Simulation summary

MoNiAl4 (space group I4/mmm); WC (remark: doubtful); mean density of states in a window of roughly ±0.4 eV centred on EF: 0.359 states/eV per atom